First-principles data

[LAK + Boltzmann transport with a constant mean free path] Heusler ScPd2In (space group Fm-3m, No. 225), at the r2SCAN equilibrium geometry (remark: not checked against measurements; the lattice has imaginary phonons at 295 K in one or more functionals): transverse ordinary magnetoresistance Δρ/ρ0 (three-axis mean, B × mean free path = 100 T·nm) = 0.90 %, transverse ordinary magnetoresistance Δρ/ρ0 (three-axis mean, B × mean free path = 1000 T·nm) = 27 %, orbital magnetoresistance with field parallel to current (average of three axes, B times mean free path = 100 T nm) = 0.30 %, orbital magnetoresistance with field parallel to current (average of three axes, B times mean free path = 1000 T nm) = 8.4 %
[r2SCAN + Boltzmann transport with a constant mean free path] Chevrel-phase SnMo6S8, at the r2SCAN equilibrium geometry (remark: not checked against measurements): transverse ordinary magnetoresistance Δρ/ρ0 (three-axis mean, B × mean free path = 100 T·nm) = 2.0 %, transverse ordinary magnetoresistance Δρ/ρ0 (three-axis mean, B × mean free path = 1000 T·nm) = 52 %, orbital magnetoresistance with field parallel to current (average of three axes, B times mean free path = 100 T nm) = 1.2 %, orbital magnetoresistance with field parallel to current (average of three axes, B times mean free path = 1000 T nm) = 25 %
[r2SCAN with spin–orbit coupling + Boltzmann transport with a constant mean free path] PtAg3 (space group Pm-3m, No. 221), at the r2SCAN equilibrium geometry (remark: not checked against measurements): transverse ordinary magnetoresistance Δρ/ρ0 (three-axis mean, B × mean free path = 100 T·nm) = 0.98 %, transverse ordinary magnetoresistance Δρ/ρ0 (three-axis mean, B × mean free path = 1000 T·nm) = 18 %, orbital magnetoresistance with field parallel to current (average of three axes, B times mean free path = 100 T nm) = 0.17 %, orbital magnetoresistance with field parallel to current (average of three axes, B times mean free path = 1000 T nm) = 4.0 %
[HSE06 + Boltzmann transport with a constant mean free path] KRh2P2 (space group I4/mmm, No. 139), at the r2SCAN equilibrium geometry (remark: not checked against measurements): transverse ordinary magnetoresistance Δρ/ρ0 (three-axis mean, B × mean free path = 100 T·nm) = 0.76 %, transverse ordinary magnetoresistance Δρ/ρ0 (three-axis mean, B × mean free path = 1000 T·nm) = 29 %, orbital magnetoresistance with field parallel to current (average of three axes, B times mean free path = 100 T nm) = 0.27 %, orbital magnetoresistance with field parallel to current (average of three axes, B times mean free path = 1000 T nm) = 14 %
[r2SCAN with spin–orbit coupling + Boltzmann transport with a constant mean free path] SrNiIn4 (space group Cmcm), r2SCAN structure, axes a < c < b (remark: not checked against measurements): transverse ordinary magnetoresistance Δρ/ρ0 (three-axis mean, B × mean free path = 100 T·nm) = 4.5 %, transverse ordinary magnetoresistance Δρ/ρ0 (three-axis mean, B × mean free path = 1000 T·nm) = 87 %, orbital magnetoresistance with field parallel to current (average of three axes, B times mean free path = 100 T nm) = 1.4 %, orbital magnetoresistance with field parallel to current (average of three axes, B times mean free path = 1000 T nm) = 20 %
[r2SCAN + Boltzmann transport with a constant mean free path] SrAlSi (space group P-6m2, No. 187), at the r2SCAN equilibrium geometry (remark: not checked against measurements): transverse ordinary magnetoresistance Δρ/ρ0 (three-axis mean, B × mean free path = 100 T·nm) = 0.48 %, transverse ordinary magnetoresistance Δρ/ρ0 (three-axis mean, B × mean free path = 1000 T·nm) = 24 %, orbital magnetoresistance with field parallel to current (average of three axes, B times mean free path = 100 T nm) = 0.24 %, orbital magnetoresistance with field parallel to current (average of three axes, B times mean free path = 1000 T nm) = 12 %
[r2SCAN with spin–orbit coupling + Boltzmann transport with a constant mean free path] KAu3Sn3 (space group Pmmn, No. 59), structure optimized with r2SCAN, axes chosen so that c > b > a (remark: not checked against measurements): transverse ordinary magnetoresistance Δρ/ρ0 (three-axis mean, B × mean free path = 100 T·nm) = 3.0 %, transverse ordinary magnetoresistance Δρ/ρ0 (three-axis mean, B × mean free path = 1000 T·nm) = 73 %, orbital magnetoresistance with field parallel to current (average of three axes, B times mean free path = 100 T nm) = 1.2 %, orbital magnetoresistance with field parallel to current (average of three axes, B times mean free path = 1000 T nm) = 23 %
[LAK + Boltzmann transport with a constant mean free path] Rh3Pb2Se2 (space group R-3m), r2SCAN structure (remark: not checked against measurements): transverse ordinary magnetoresistance Δρ/ρ0 (three-axis mean, B × mean free path = 100 T·nm) = 0.78 %, transverse ordinary magnetoresistance Δρ/ρ0 (three-axis mean, B × mean free path = 1000 T·nm) = 25 %, orbital magnetoresistance with field parallel to current (average of three axes, B times mean free path = 100 T nm) = 0.43 %, orbital magnetoresistance with field parallel to current (average of three axes, B times mean free path = 1000 T nm) = 17 %
[LAK + Boltzmann transport with a constant mean free path] TaBe3 (space group R-3m, No. 166), at the r2SCAN equilibrium geometry (remark: not checked against measurements): transverse ordinary magnetoresistance Δρ/ρ0 (three-axis mean, B × mean free path = 100 T·nm) = 1.7 %, transverse ordinary magnetoresistance Δρ/ρ0 (three-axis mean, B × mean free path = 1000 T·nm) = 54 %, orbital magnetoresistance with field parallel to current (average of three axes, B times mean free path = 100 T nm) = 0.97 %, orbital magnetoresistance with field parallel to current (average of three axes, B times mean free path = 1000 T nm) = 26 %
[PBEsol + Boltzmann transport with a constant mean free path] TiOsP (space group P-62m), r2SCAN structure (remark: not checked against measurements): transverse ordinary magnetoresistance Δρ/ρ0 (three-axis mean, B × mean free path = 100 T·nm) = 2.2 %, transverse ordinary magnetoresistance Δρ/ρ0 (three-axis mean, B × mean free path = 1000 T·nm) = 58 %, orbital magnetoresistance with field parallel to current (average of three axes, B times mean free path = 100 T nm) = 1.1 %, orbital magnetoresistance with field parallel to current (average of three axes, B times mean free path = 1000 T nm) = 27 %
[r2SCAN with spin–orbit coupling + Boltzmann transport with a constant mean free path] Mg3In (space group P63/mmc, No. 194), at the r2SCAN equilibrium geometry (remark: not checked against measurements): transverse ordinary magnetoresistance Δρ/ρ0 (three-axis mean, B × mean free path = 100 T·nm) = 4.8 %, transverse ordinary magnetoresistance Δρ/ρ0 (three-axis mean, B × mean free path = 1000 T·nm) = 90 %, orbital magnetoresistance with field parallel to current (average of three axes, B times mean free path = 100 T nm) = 2.4 %, orbital magnetoresistance with field parallel to current (average of three axes, B times mean free path = 1000 T nm) = 29 %
[r2SCAN + Boltzmann transport with a constant mean free path] Pd3Pb2As (space group Cmc21, No. 36), structure relaxed with r2SCAN, axes chosen so that a > b > c (remark: not checked against measurements): transverse ordinary magnetoresistance Δρ/ρ0 (three-axis mean, B × mean free path = 100 T·nm) = 2.0 %, transverse ordinary magnetoresistance Δρ/ρ0 (three-axis mean, B × mean free path = 1000 T·nm) = 47 %, orbital magnetoresistance with field parallel to current (average of three axes, B times mean free path = 100 T nm) = 0.70 %, orbital magnetoresistance with field parallel to current (average of three axes, B times mean free path = 1000 T nm) = 13 %
[HSE06 + Boltzmann transport with a constant mean free path] La2Ir3Ge5 (space group Ibam), r2SCAN structure, axes c < a < b (remark: not checked against measurements): transverse ordinary magnetoresistance Δρ/ρ0 (three-axis mean, B × mean free path = 100 T·nm) = 5.3 %, transverse ordinary magnetoresistance Δρ/ρ0 (three-axis mean, B × mean free path = 1000 T·nm) = 99 %, orbital magnetoresistance with field parallel to current (average of three axes, B times mean free path = 100 T nm) = 2.3 %, orbital magnetoresistance with field parallel to current (average of three axes, B times mean free path = 1000 T nm) = 26 %
[r2SCAN with spin–orbit coupling + Boltzmann transport with a constant mean free path] HfOsP (space group P-62m, No. 189), at the r2SCAN equilibrium geometry (remark: not checked against measurements): transverse ordinary magnetoresistance Δρ/ρ0 (three-axis mean, B × mean free path = 100 T·nm) = 2.2 %, transverse ordinary magnetoresistance Δρ/ρ0 (three-axis mean, B × mean free path = 1000 T·nm) = 50 %, orbital magnetoresistance with field parallel to current (average of three axes, B times mean free path = 100 T nm) = 1.0 %, orbital magnetoresistance with field parallel to current (average of three axes, B times mean free path = 1000 T nm) = 21 %
[r2SCAN + Boltzmann transport with a constant mean free path] Ba5Sn3 (space group I4/mcm), r2SCAN structure (remark: not checked against measurements; its Fermi surface is small, so slight doping could change this greatly): transverse ordinary magnetoresistance Δρ/ρ0 (three-axis mean, B × mean free path = 100 T·nm) = 2.3 %, transverse ordinary magnetoresistance Δρ/ρ0 (three-axis mean, B × mean free path = 1000 T·nm) = 110 %, orbital magnetoresistance with field parallel to current (average of three axes, B times mean free path = 100 T nm) = 0.20 %, orbital magnetoresistance with field parallel to current (average of three axes, B times mean free path = 1000 T nm) = 2.6 %
[r2SCAN with spin–orbit coupling + Boltzmann transport with a constant mean free path] LuPt2Si2 (space group I4/mmm, No. 139), at the r2SCAN equilibrium geometry (remark: not checked against measurements): transverse ordinary magnetoresistance Δρ/ρ0 (three-axis mean, B × mean free path = 100 T·nm) = 0.67 %, transverse ordinary magnetoresistance Δρ/ρ0 (three-axis mean, B × mean free path = 1000 T·nm) = 30 %, orbital magnetoresistance with field parallel to current (average of three axes, B times mean free path = 100 T nm) = 0.23 %, orbital magnetoresistance with field parallel to current (average of three axes, B times mean free path = 1000 T nm) = 9.6 %
[PBEsol + Boltzmann transport with a constant mean free path] tungsten hemiboride (space group I4/mcm, No. 140), at the r2SCAN equilibrium geometry (remark: not checked against measurements; the lattice has imaginary phonons at 295 K in one or more functionals): transverse ordinary magnetoresistance Δρ/ρ0 (three-axis mean, B × mean free path = 100 T·nm) = 2.1 %, transverse ordinary magnetoresistance Δρ/ρ0 (three-axis mean, B × mean free path = 1000 T·nm) = 41 %, orbital magnetoresistance with field parallel to current (average of three axes, B times mean free path = 100 T nm) = 0.84 %, orbital magnetoresistance with field parallel to current (average of three axes, B times mean free path = 1000 T nm) = 15 %
[PBEsol + Boltzmann transport with a constant mean free path] Pd3P (space group Pnma), r2SCAN structure, axes c < a < b (remark: not checked against measurements): transverse ordinary magnetoresistance Δρ/ρ0 (three-axis mean, B × mean free path = 100 T·nm) = 2.1 %, transverse ordinary magnetoresistance Δρ/ρ0 (three-axis mean, B × mean free path = 1000 T·nm) = 48 %, orbital magnetoresistance with field parallel to current (average of three axes, B times mean free path = 100 T nm) = 1.1 %, orbital magnetoresistance with field parallel to current (average of three axes, B times mean free path = 1000 T nm) = 21 %
[PBEsol + Boltzmann transport with a constant mean free path] Heusler YPd2Pb (space group Fm-3m, No. 225), at the r2SCAN equilibrium geometry (remark: not checked against measurements; the lattice has imaginary phonons at 295 K in one or more functionals): transverse ordinary magnetoresistance Δρ/ρ0 (three-axis mean, B × mean free path = 100 T·nm) = 2.1 %, transverse ordinary magnetoresistance Δρ/ρ0 (three-axis mean, B × mean free path = 1000 T·nm) = 49 %, orbital magnetoresistance with field parallel to current (average of three axes, B times mean free path = 100 T nm) = 1.7 %, orbital magnetoresistance with field parallel to current (average of three axes, B times mean free path = 1000 T nm) = 33 %
[LAK + Boltzmann transport with a constant mean free path] ZrPd2 (space group I4/mmm, No. 139), at the r2SCAN equilibrium geometry (remark: not checked against measurements; the lattice has imaginary phonons at 295 K in one or more functionals): transverse ordinary magnetoresistance Δρ/ρ0 (three-axis mean, B × mean free path = 100 T·nm) = 1.1 %, transverse ordinary magnetoresistance Δρ/ρ0 (three-axis mean, B × mean free path = 1000 T·nm) = 37 %, orbital magnetoresistance with field parallel to current (average of three axes, B times mean free path = 100 T nm) = 0.44 %, orbital magnetoresistance with field parallel to current (average of three axes, B times mean free path = 1000 T nm) = 18 %
[HSE06 + Boltzmann transport with a constant mean free path] BaAlGe (space group P-6m2, No. 187), at the r2SCAN equilibrium geometry (remark: not checked against measurements; the lattice has imaginary phonons at 295 K in one or more functionals): transverse ordinary magnetoresistance Δρ/ρ0 (three-axis mean, B × mean free path = 100 T·nm) = 0.49 %, transverse ordinary magnetoresistance Δρ/ρ0 (three-axis mean, B × mean free path = 1000 T·nm) = 27 %, orbital magnetoresistance with field parallel to current (average of three axes, B times mean free path = 100 T nm) = 0.23 %, orbital magnetoresistance with field parallel to current (average of three axes, B times mean free path = 1000 T nm) = 11 %
[LAK + Boltzmann transport with a constant mean free path] TiCuSi (space group Pnma, No. 62), r2SCAN-relaxed structure, b < a < c (remark: not checked against measurements): transverse ordinary magnetoresistance Δρ/ρ0 (three-axis mean, B × mean free path = 100 T·nm) = 1.5 %, transverse ordinary magnetoresistance Δρ/ρ0 (three-axis mean, B × mean free path = 1000 T·nm) = 44 %, orbital magnetoresistance with field parallel to current (average of three axes, B times mean free path = 100 T nm) = 0.96 %, orbital magnetoresistance with field parallel to current (average of three axes, B times mean free path = 1000 T nm) = 27 %
[HSE06 + Boltzmann transport with a constant mean free path] La2Ni5C3 (space group P4/mbm), r2SCAN structure (remark: not checked against measurements): transverse ordinary magnetoresistance Δρ/ρ0 (three-axis mean, B × mean free path = 100 T·nm) = 3.0 %, transverse ordinary magnetoresistance Δρ/ρ0 (three-axis mean, B × mean free path = 1000 T·nm) = 79 %, orbital magnetoresistance with field parallel to current (average of three axes, B times mean free path = 100 T nm) = 0.85 %, orbital magnetoresistance with field parallel to current (average of three axes, B times mean free path = 1000 T nm) = 11 %
[r2SCAN + Boltzmann transport with a constant mean free path] RhSn2 (space group I4/mcm, No. 140), at the r2SCAN equilibrium geometry (remark: not checked against measurements): transverse ordinary magnetoresistance Δρ/ρ0 (three-axis mean, B × mean free path = 100 T·nm) = 2.3 %, transverse ordinary magnetoresistance Δρ/ρ0 (three-axis mean, B × mean free path = 1000 T·nm) = 53 %, orbital magnetoresistance with field parallel to current (average of three axes, B times mean free path = 100 T nm) = 1.3 %, orbital magnetoresistance with field parallel to current (average of three axes, B times mean free path = 1000 T nm) = 19 %
[LAK + Boltzmann transport with a constant mean free path] D0c Pt3Al, at the r2SCAN equilibrium geometry (remark: not checked against measurements; the lattice has imaginary phonons at 295 K in one or more functionals): transverse ordinary magnetoresistance Δρ/ρ0 (three-axis mean, B × mean free path = 100 T·nm) = 1.6 %, transverse ordinary magnetoresistance Δρ/ρ0 (three-axis mean, B × mean free path = 1000 T·nm) = 32 %, orbital magnetoresistance with field parallel to current (average of three axes, B times mean free path = 100 T nm) = 0.89 %, orbital magnetoresistance with field parallel to current (average of three axes, B times mean free path = 1000 T nm) = 19 %
[LAK + Boltzmann transport with a constant mean free path] Hf5Si3 (space group P63/mcm, No. 193), at the r2SCAN equilibrium geometry (remark: not checked against measurements): transverse ordinary magnetoresistance Δρ/ρ0 (three-axis mean, B × mean free path = 100 T·nm) = 2.5 %, transverse ordinary magnetoresistance Δρ/ρ0 (three-axis mean, B × mean free path = 1000 T·nm) = 44 %, orbital magnetoresistance with field parallel to current (average of three axes, B times mean free path = 100 T nm) = 1.1 %, orbital magnetoresistance with field parallel to current (average of three axes, B times mean free path = 1000 T nm) = 15 %
[HSE06 + Boltzmann transport with a constant mean free path] Zr5AlSb3 (space group P63/mcm), r2SCAN structure (remark: not checked against measurements): transverse ordinary magnetoresistance Δρ/ρ0 (three-axis mean, B × mean free path = 100 T·nm) = 6.0 %, transverse ordinary magnetoresistance Δρ/ρ0 (three-axis mean, B × mean free path = 1000 T·nm) = 120 %, orbital magnetoresistance with field parallel to current (average of three axes, B times mean free path = 100 T nm) = 3.1 %, orbital magnetoresistance with field parallel to current (average of three axes, B times mean free path = 1000 T nm) = 28 %
[PBEsol + Boltzmann transport with a constant mean free path] Y3Ge4 (space group Cmcm), r2SCAN structure, axes a < b < c (remark: not checked against measurements): transverse ordinary magnetoresistance Δρ/ρ0 (three-axis mean, B × mean free path = 100 T·nm) = 1.9 %, transverse ordinary magnetoresistance Δρ/ρ0 (three-axis mean, B × mean free path = 1000 T·nm) = 41 %, orbital magnetoresistance with field parallel to current (average of three axes, B times mean free path = 100 T nm) = 0.75 %, orbital magnetoresistance with field parallel to current (average of three axes, B times mean free path = 1000 T nm) = 10 %
[r2SCAN + Boltzmann transport with a constant mean free path] Sr3Ag2 (space group R-3, No. 148), at the r2SCAN equilibrium geometry (remark: not checked against measurements): transverse ordinary magnetoresistance Δρ/ρ0 (three-axis mean, B × mean free path = 100 T·nm) = 6.4 %, transverse ordinary magnetoresistance Δρ/ρ0 (three-axis mean, B × mean free path = 1000 T·nm) = 110 %, orbital magnetoresistance with field parallel to current (average of three axes, B times mean free path = 100 T nm) = 3.8 %, orbital magnetoresistance with field parallel to current (average of three axes, B times mean free path = 1000 T nm) = 46 %
[HSE06 + Boltzmann transport with a constant mean free path] Ba4Bi3 (space group I-43d, No. 220), at the r2SCAN equilibrium geometry (remark: not checked against measurements; without dispersion, so weakly bound layers or chains may lie too far apart): transverse ordinary magnetoresistance Δρ/ρ0 (three-axis mean, B × mean free path = 100 T·nm) = 0.95 %, transverse ordinary magnetoresistance Δρ/ρ0 (three-axis mean, B × mean free path = 1000 T·nm) = 18 %, orbital magnetoresistance with field parallel to current (average of three axes, B times mean free path = 100 T nm) = 0.46 %, orbital magnetoresistance with field parallel to current (average of three axes, B times mean free path = 1000 T nm) = 5.2 %
[HSE06 + Boltzmann transport with a constant mean free path] Hf2Be17 (space group R-3m, No. 166), at the r2SCAN equilibrium geometry (remark: not checked against measurements): transverse ordinary magnetoresistance Δρ/ρ0 (three-axis mean, B × mean free path = 100 T·nm) = 3.1 %, transverse ordinary magnetoresistance Δρ/ρ0 (three-axis mean, B × mean free path = 1000 T·nm) = 63 %, orbital magnetoresistance with field parallel to current (average of three axes, B times mean free path = 100 T nm) = 1.7 %, orbital magnetoresistance with field parallel to current (average of three axes, B times mean free path = 1000 T nm) = 29 %
[LAK + Boltzmann transport with a constant mean free path] Heusler Pd2ZrAl (space group Fm-3m, No. 225), at the r2SCAN equilibrium geometry (remark: not checked against measurements; the lattice has imaginary phonons at 295 K in one or more functionals): transverse ordinary magnetoresistance Δρ/ρ0 (three-axis mean, B × mean free path = 100 T·nm) = 1.5 %, transverse ordinary magnetoresistance Δρ/ρ0 (three-axis mean, B × mean free path = 1000 T·nm) = 42 %, orbital magnetoresistance with field parallel to current (average of three axes, B times mean free path = 100 T nm) = 1.0 %, orbital magnetoresistance with field parallel to current (average of three axes, B times mean free path = 1000 T nm) = 14 %